Simulation summary

Compound & Symmetry & Case & Functional & Remark & Result \\
\hline
MgCu$_2$GeTe$_4$ & I-42m & Nd on the Cu site & r²SCAN+rVV10 with HSE06 band edges & further charges may be stable & unpaired electrons outside 4f shells (charge +2) 0.00; unpaired electrons outside 4f shells (charge +1) 1; unpaired electrons outside 4f shells (charge 0) 0.00 \\
In$_2$Ba$_4$Te$_2$Se$_5$ & P4/mbm & Nd on the In site & r²SCAN+rVV10 with HSE06 band edges & further charges may be stable & unpaired electrons outside 4f shells (charge +1) 1; unpaired electrons outside 4f shells (charge 0) 0.00 \\
NdTlS$_2$ & R-3m & Nd self-interstitial & r²SCAN+rVV10 with HSE06 band edges & - & unpaired electrons outside 4f shells (charge +3) 0.00; unpaired electrons outside 4f shells (charge +2) 1; unpaired electrons outside 4f shells (charge 0) 1; unpaired electrons outside 4f shells (charge -1) 0.00; unpaired electrons outside 4f shells (charge -2) 1 \\
ε-MoO$_3$ & - & Ho on the Mo site & r²SCAN+rVV10 with HSE06 band edges & - & unpaired electrons outside 4f shells (charge +3) 2; unpaired electrons outside 4f shells (charge +2) 1; unpaired electrons outside 4f shells (charge +1) 0.00; unpaired electrons outside 4f shells (charge 0) 1; unpaired electrons outside 4f shells (charge -1) 0.00; unpaired electrons outside 4f shells (charge -3) 0.00 \\
ErKO$_2$ & R-3m & vacancy on the Er sublattice & r²SCAN with HSE06 band edges & - & unpaired electrons outside 4f shells (charge -2) 1; unpaired electrons outside 4f shells (charge -3) 0.00 \\
TmOI & P4/nmm & vacancy on the Tm sublattice & r²SCAN+rVV10 with HSE06 band edges & further charges may be stable & unpaired electrons outside 4f shells (charge -2) 1; unpaired electrons outside 4f shells (charge -3) 0.00 \\
K3MnCrO8 & R3m & Pr on K's site, site 3a at 0 0 0 & r²SCAN with HSE06 band edges & further charges may be stable & unpaired electrons outside 4f shells (charge +2) 0.00; unpaired electrons outside 4f shells (charge +1) 1 \\
PbNaB$_5$O$_9$ & P2$_1$/c & Dy on the Na site & r²SCAN with HSE06 band edges & further charges may be stable & unpaired electrons outside 4f shells (charge +2) 0.00; unpaired electrons outside 4f shells (charge +1) 1; unpaired electrons outside 4f shells (charge 0) 0.00 \\